Computed values

Calculations on KCdPdCl6 (C2) with r2SCAN+rVV10 yield a Cl 3p orbital occupancy per atom of 5.5 and a mean energy of the filled chlorine 3p states measured from the valence band edge of -2.41 eV.
Calculations on La2CoGe (P21/m) with DFT (r2SCAN) yield a La 5d orbital occupancy per atom of 2.2, a mean energy of the filled lanthanum 5d states measured from the Fermi level of -1.80 eV, a La 4f orbital occupancy per atom of 0.2, a mean energy of the filled lanthanum 4f states measured from the Fermi level of -1.36 eV, a Co 3d orbital occupancy per atom of 7.9 and a mean energy of the filled cobalt 3d states measured from the Fermi level of -1.48 eV.
With DFT (r2SCAN), we obtain for YRh2Al3 (P6/mmm) an Y 4d orbital occupancy per atom of 1.9, a mean energy of the filled yttrium 4d states measured from the Fermi level of -2.13 eV, a Rh 4d orbital occupancy per atom of 8.5, a mean energy of the filled rhodium 4d states measured from the Fermi level of -2.72 eV, an Al 3p orbital occupancy per atom of 2.2 and a mean energy of the filled aluminum 3p states measured from the Fermi level of -3.51 eV.
With DFT (r2SCAN), we obtain for Mg2PdAu6 (C2/m) a Pd 4d orbital occupancy per atom of 9.6, a mean energy of the filled palladium 4d states measured from the Fermi level of -2.74 eV, an Au 5d orbital occupancy per atom of 9.8 and a mean energy of the filled gold 5d states measured from the Fermi level of -4.61 eV.
Calculations on LaRhIr (Imma) with DFT (r2SCAN) yield a La 5d orbital occupancy per atom of 2.2, a mean energy of the filled lanthanum 5d states measured from the Fermi level of -2.86 eV, a La 4f orbital occupancy per atom of 0.3, a mean energy of the filled lanthanum 4f states measured from the Fermi level of -1.91 eV, a Rh 4d orbital occupancy per atom of 8.2 and a mean energy of the filled rhodium 4d states measured from the Fermi level of -2.40 eV.
Calculations on LaY2Cu2Al7 (R-3m) with DFT (r2SCAN) yield a Cu 3d orbital occupancy per atom of 9.7, a mean energy of the filled copper 3d states measured from the Fermi level of -3.60 eV, an Al 3p orbital occupancy per atom of 2.3 and a mean energy of the filled aluminum 3p states measured from the Fermi level of -3.16 eV.
Calculations on Ni10Ga3Al3 (Pm) with DFT (r2SCAN) yield an Al 3p orbital occupancy per atom of 2.4 and a mean energy of the filled aluminum 3p states measured from the Fermi level of -4.60 eV.
Calculations on Cu3Ag (P-1) with DFT (r2SCAN) yield a Cu 3d orbital occupancy per atom of 9.8, a mean energy of the filled copper 3d states measured from the Fermi level of -2.79 eV, an Ag 4d orbital occupancy per atom of 9.8 and a mean energy of the filled silver 4d states measured from the Fermi level of -5.38 eV.
With r2SCAN+rVV10, we obtain for Na2Mn2VTe6 (C2/m) a Te 5p orbital occupancy per atom of 4.7 and a mean energy of the filled tellurium 5p states measured from the Fermi level of -2.73 eV.
Calculations on Fr2S3 (Cmc21) with r2SCAN+rVV10 yield a S 3p orbital occupancy per atom of 4.6 and a mean energy of the filled sulfur 3p states measured from the valence band edge of -2.73 eV.
Calculations on Bi2AsS (R-3m) with r2SCAN+rVV10 yield a Bi 6s orbital occupancy per atom of 1.9, a mean energy of the filled bismuth 6s states measured from the Fermi level of -11.23 eV, a Bi 6p orbital occupancy per atom of 2.5, an As 4s orbital occupancy per atom of 1.8, a mean energy of the filled arsenic 4s states measured from the Fermi level of -11.07 eV and an As 4p orbital occupancy per atom of 3.7.
Calculations on Au2RuF8 (P-1) with r2SCAN+rVV10 yield an Au 5d orbital occupancy per atom of 9.2, a mean energy of the filled gold 5d states measured from the Fermi level of -3.13 eV, a Ru 4d orbital occupancy per atom of 5.3, a mean energy of the filled ruthenium 4d states measured from the Fermi level of -5.23 eV, a F 2p orbital occupancy per atom of 5.5 and a mean energy of the filled fluorine 2p states measured from the Fermi level of -4.84 eV.
Calculations on VW5Mo6 (Immm) with DFT (r2SCAN) yield a V 3d orbital occupancy per atom of 3.8, a mean energy of the filled vanadium 3d states measured from the Fermi level of -1.98 eV, a W 5d orbital occupancy per atom of 4.8, a mean energy of the filled tungsten 5d states measured from the Fermi level of -3.04 eV, a Mo 4d orbital occupancy per atom of 5.3 and a mean energy of the filled molybdenum 4d states measured from the Fermi level of -2.92 eV.
Calculations on Ca2RuIrGe2 (Ibam) with DFT (r2SCAN) yield a Ru 4d orbital occupancy per atom of 7.7, a mean energy of the filled ruthenium 4d states measured from the Fermi level of -2.36 eV, an Ir 5d orbital occupancy per atom of 8.2, a mean energy of the filled iridium 5d states measured from the Fermi level of -3.13 eV, a Ge 4s orbital occupancy per atom of 1.5 and a mean energy of the filled germanium 4s states measured from the Fermi level of -9.25 eV.
Calculations on Cu2SbSe3 (C2/m) with r2SCAN+rVV10 yield a Cu 3d orbital occupancy per atom of 9.7, a mean energy of the filled copper 3d states measured from the Fermi level of -2.38 eV, a Sb 5s orbital occupancy per atom of 1.9, a mean energy of the filled antimony 5s states measured from the Fermi level of -8.71 eV, a Sb 5p orbital occupancy per atom of 2.5 and a Se 4p orbital occupancy per atom of 4.6.
Calculations on Ce2Pt2Pb (P4/mbm) with DFT (r2SCAN) yield a Ce 5d orbital occupancy per atom of 2.2, a mean energy of the filled cerium 5d states measured from the Fermi level of -2.87 eV, a Ce 4f orbital occupancy per atom of 1.2, a mean energy of the filled cerium 4f states measured from the Fermi level of -0.53 eV, a Pt 5d orbital occupancy per atom of 8.9 and a mean energy of the filled platinum 5d states measured from the Fermi level of -3.41 eV.